Computed values

- AlHO₂, two-dimensional (2D) nanosheet: DFT-HSE06 E_vac − E_VBM 6.9 eV
- BGa₃P₃Sb (Pmm2): DFT-r2SCAN electronic DOS in a window of about ±0.4 eV centered on the Fermi energy 0.045 states/eV per atom
- FeB-type hafnium monosilicide (010) surface, 9.4 Å film: PW91 work function Φ 3.6 eV
- CdMgTe₂ (112̄0) surface (P3m1), 9.1 Å film: DFT-PBEsol specific surface energy 0.3 J/m2
- RbC8 (P6/mmm), (10-10) surface, 17.2 Å film: DFT (LDA) electronic DOS in a window of about ±0.2 eV centered on the Fermi energy 0.419 states/eV per atom
- C₂N₆Nb₅Ta₂W (I4mm): DFT (LDA) calculated band gap Eg 0.0 eV
- Cs2ZrPAs (Immm), (010) surface, 10.7 Å film: DFT-PBE work function Φ 2.8 eV
- SnNbS4 (P3m1), In substituting for Nb, 1 in 4: rev-vdW-DF2 electronic DOS in a window of about ±0.4 eV centered on the Fermi energy 0.245 states/eV per atom
- Ge₂HfSi₂Ti (C2): revPBE electronic DOS in a window of about ±0.2 eV centered on the Fermi energy 0.338 states/eV per atom
- Cd₄SSe₂Te (Amm2): PET-OMat-S (machine-learned potential) bulk modulus K 43 GPa
- zincblende magnesium telluride (110) surface, 16.1 Å film: rSCAN E_vac − E_VBM 6.2 eV
- InAlPAs (R3m), (11-20) surface, 4.1 Å film: DFT-PBEsol specific surface energy 0.6 J/m2
- MoS₄Ta (P6̄m2), substitutional Re impurity at the Ta site, 1 in 4: PBE+D3(BJ) a-axis lattice constant 3.201 Å, cell length c 12.00 Å, average distance from the dopant site to its 6 nearest neighbors 2.403 Å, relative change in volume per atom -1.666 %
- As₃Nb₄P (C2), substitutional Mo impurity at the Nb site (site 1 of 3), 1 in 16: DFT-PBEsol substitution energy 1.0 eV
- LiNbO3-type zinc metatitanate (112̄0) surface (R3c), 10.3 Å film: PET-OMat-S (machine-learned potential) specific surface energy 1.0 J/m2
- MoPt2-type Pt₂V (001) surface (Immm), 8.4 Å film: rev-vdW-DF2 work function Φ 5.4 eV
- Ga₂SSe (P6₃mc), two-dimensional (2D) nanosheet, 2 layers: r2SCAN+D3(BJ) average distance from each atom to its closest neighbor 2.393 Å, vertical distance between the top and bottom atoms 12.60 Å, average layer spacing d_avg 7.935 Å
- C₂SiTa (P3m1), substitutional N impurity at the C site (site 3 of 6), 1 in 18: DFT-PBEsol electronic DOS in a window of about ±0.4 eV centered on the Fermi energy 0.348 states/eV per atom
- rocksalt sodium bromide (Fm3̄m): DFT-PBEsol static dielectric constant κ 7 [expt.: static permittivity = 6.3957 (NaCl structure, single crystal, 300 K, at 1 kHz)]
- O₈ScSi₂Ta (I4̄m2): DFT (LDA) bulk modulus K 246 GPa
- Zr3Hg (Pm-3n), neutral N interstitial, 32-atom cell, Hg-rich: MACE-MPA-0 (machine-learned potential) formation enthalpy -2.1 eV
- Bi₂In₂Ni₃ (110) surface (C2/m), 4.0 Å film: DFT-r2SCAN (remark: doubtful: it includes the strain energy of another functional's geometry) specific surface energy 0.8 J/m2
- Pt₂S₇SeSn₂ (P3m1), neutral vacant Sn site (next to 6 S), 36-atom cell: PBE+D3(BJ) mean outward displacement of first-shell atoms from the defect site -0.057 Å, maximum host-atom displacement Δr_max 0.573 Å
- In₄STe₃ (Pm): RPBE (remark: doubtful: it includes the strain energy of another functional's geometry) heat of formation -0.4 eV per atom